compound	symmetry	system	expt.	theory	result
ordered Cd<sub>0.25</sub>Zn<sub>0.75</sub>S<sub>0.75</sub>Te<sub>0.25</sub>	Cm, monoclinic	-	-	mTASK	electron effective mass 0.23 m₀
InGa<sub>5</sub>As<sub>5</sub>Sb	P3m1, trigonal	-	-	PET-OMat-S (machine-learned potential)	minimum optical phonon frequency ω<sub>min</sub> at the Γ point (imaginary modes negative) 30.59 cm^-1
Sn<sub>4</sub>TiS<sub>4</sub>Se<sub>6</sub>	P3m1, trigonal	-	-	rVV10	cell volume per atom 24.9 Å³ per atom
AgCuAl<sub>2</sub>S<sub>4</sub>	I-42m, tetragonal	-	-	r2SCAN+rVV10	E<sub>form</sub> -0.95 eV/atom
BaZrWO<sub>6</sub>	P312, trigonal	-	-	MS1	calculated band gap E<sub>g</sub> 3.65 eV
ordered Sn<sub>0.5</sub>Ge<sub>0.5</sub>Se	Cm, monoclinic	-	-	r2SCAN+rVV10	density 4.819 g/cc; avg. NN distance r<sub>NN</sub> 2.604 Å; a 15.73 Å; b-axis length 3.759 Å; unit-cell edge length c 11.26 Å; cell angle beta (conventional cell) 133.7 deg
ordered In<sub>0.2</sub>Al<sub>0.8</sub>Sb<sub>0.2</sub>As<sub>0.8</sub>	R3m, rhombohedral	-	-	vdW-DF3-opt1	harmonic mean of the directional hole effective masses 0.209 m₀
Zn3Ga2Se6	R3	-1% uniaxial strain along [0001]	-	r2SCAN meta-GGA	calculated band gap E<sub>g</sub> 1.72 eV
Sr<sub>2</sub>NiZnN	P4/mmm, tetragonal	-	-	DFT (PBEsol)	ab-plane ρ × λ 21.98 10⁻¹⁶ Ω m²; (ρλ)_c 6.408 10⁻¹⁶ Ω m²; Poisson's ratio from the Hill-averaged bulk and shear moduli 0.276; v<sub>L</sub> (polycrystal) 4.594 km/s; polycrystalline shear wave velocity 2.556 km/s; θ<sub>D</sub>^el 310.0 K
Rb<sub>2</sub>CaZnF<sub>6</sub>	Fm-3m, cubic	-	-	SevenNet-l3i5+D3(BJ) (machine-learned potential)	minimum optical phonon frequency ω<sub>min</sub> at the Γ point (imaginary modes negative) 57.81 cm^-1
calcium selenogallate (CaGa<sub>2</sub>Se<sub>4</sub>)	I422, tetragonal	-	CaGa2Se4 (BaIn2Se4 type, Fddd): density = 4.68 g/cm³ (directly measured density)	r2SCAN meta-GGA	density 4.631 g/cc; avg. NN distance r<sub>NN</sub> 2.530 Å; a 7.556 Å; unit-cell edge length c 6.224 Å; mean bond length between the Ga site and its 4 nearest neighbours 2.418 Å
TiNb<sub>2</sub>V<sub>2</sub>N<sub>5</sub>	P3m1, trigonal	-	-	r2SCAN+SOC	calculated band gap E<sub>g</sub> 0.00 eV